DFT results

PBEsol run on tetragonal UAgSb2 in P4/nmm finished: bulk modulus = 87 GPa
HISS run on monoclinic Ta2Se3 in P21/m, -1.5% biaxial strain in the (001) plane finished: volume = 20 Å³ per atom
HSE06 run on tetragonal CsTlSe in P4/nmm (remark: doubtful) finished: hole mass (harmonic mean over directions) = 1.416 m_e
HSE06 run on α-yttrium pyrosilicate in P-1, +0.5% uniaxial strain along [001] finished: calculated smallest direct gap = 6.683 eV
MACE-MPA-0 (machine-learned potential) run on hexagonal MgAuSb in P63mc finished: lowest optical phonon at the zone centre (negative if imaginary) = 27.46 cm⁻¹
rev-vdW-DF2 run on trigonal H2Hg2O3 in P-3m1 finished: density of states within about 0.2 eV of the Fermi level = 0.284 states/eV per atom
r²SCAN run on monoclinic Pb7SnS6Se2 in C2/m, -1.5% biaxial strain in the (100) plane, other dimensions held finished: calculated band gap = 0.3 eV
MACE-MPA-0+D3(BJ) (machine-learned potential) run on Mg3Cd2ZnTe6 in P3m1 finished: elastic constant C44 = 9.90 GPa, Poisson's ratio (Hill average) = 0.363, longitudinal speed of sound in a polycrystal = 3.489 km/s, transverse speed of sound in a polycrystal = 1.617 km/s, elastic Debye temperature = 169.0 K
HSE06 run on SrMnTeO6 in P312 finished: electron effective mass = 2.11 electron masses
r²SCAN run on orthorhombic BeCd4Se3Te2 in Imm2 finished: hole mass (harmonic mean over directions) = 0.261 m_e
SevenNet-0 (machine-learned potential) run on tetragonal Eu3ScPt4 in P4/mmm finished: volume = 22 Å³ per atom
PET-MAD-S 1.6 (machine-learned potential) run on trigonal Nb2Au4Cd3 in P-3m1, on the lattice of Zr2Au4Cd3 finished: bulk modulus = 89 GPa
PBEsol run on hexagonal RbSrSb in P63/mmc, on the lattice of KSrSb finished: calculated band gap = 0.4 eV
r²SCAN run on PdAgCu3 in C2/c finished: density of states within about 0.2 eV of the Fermi level = 0.289 states/eV per atom
TASK run on tetragonal Ta4Ir5P5 in I-4, at 4 GPa finished: calculated smallest direct gap = 1.558 eV
HSE06 run on ZnAuAg3 in Cm (remark: doubtful: it includes the strain energy of another functional's geometry) finished: formation energy = -0.1 eV per atom
Stillinger-Weber (force field) run on rhombohedral Hg4SSe2Te in R3m, +0.75% biaxial strain in the (10-10) plane finished: volume = 29 Å³ per atom
MS2 run on L12 VCo3, +2.4% biaxial strain in the (001) plane, other dimensions held finished: density of states within about 0.2 eV of the Fermi level = 0.558 states/eV per atom, mean Fermi velocity = 3.022 10⁵ m/s
SevenNet-l3i5 (machine-learned potential) run on orthorhombic Nb12InAl3 in Pmmm, -0.75% uniaxial strain along [010] finished: volume = 18 Å³ per atom
HSE06 run on TlCoF3 in P4/mmm finished: magnetic moment = 0.0 μB per atom
HSE06 run on orthorhombic Zr5Bi in Cmmm finished: density of states within about 0.2 eV of the Fermi level = 0.857 states/eV per atom
HSE06 run on orthorhombic Fr3RbAu4 in Pmmm (remark: without LO-TO splitting) finished: highest zone-center phonon = 66 cm⁻¹
SevenNet-l3i5 (machine-learned potential) run on orthorhombic Zr4Ti2BSb2 in Amm2, +1% biaxial strain in the (100) plane finished: volume = 20 Å³ per atom
WC run on tetragonal TiCoNi2 in P4/mmm, +2% biaxial strain in the (001) plane finished: calculated band gap = 0.0 eV
PBEsol run on Sc6In2CN in P4/mmm, +1.5% shear strain between [110] and [001] finished: density of states within about 0.2 eV of the Fermi level = 0.377 states/eV per atom, energy relative to the unstrained cell = 1.076 meV/atom, shear stress = 1.298 GPa
HSE06+BSE run on cubic PbLa2O4 in Fd-3m (remark: doubtful) finished: binding energy of the lowest direct exciton = 0.513 eV, energy of the lowest bright exciton = 3.576 eV, refractive index at 589 nm with excitons = 2.303
LDA run on orthorhombic In2Ga2SeTe3 in Fmm2 (remark: doubtful: it includes the strain energy of another functional's geometry) finished: formation energy = -0.3 eV per atom
HSE06 run on trigonal NiRuF6 in P312, -3% uniaxial strain along [1-100] finished: magnetic moment = 0.5 μB per atom
r²SCAN run on hexagonal Ti4InSiC2 in P-6m2 finished: density of states within about 0.2 eV of the Fermi level = 0.391 states/eV per atom, shear modulus (Hill average) = 115.1 GPa, Young's modulus (Hill average) = 276.0 GPa, elastic constant C11 = 308.3 GPa, elastic constant C12 = 76.52 GPa, elastic constant C13 = 76.98 GPa
vdW-DF3-opt1 run on orthorhombic MgIn2GeN4 in Pmm2, on the lattice of MgIn2SnN4 finished: density of states within about 0.2 eV of the Fermi level = 0.089 states/eV per atom
MACE-MPA-0 (machine-learned potential) run on rhombohedral CsZnAs3O6 in R3 finished: volume = 21 Å³ per atom
r²SCAN run on PtSeO4 in Cmcm finished: volume = 12 Å³ per atom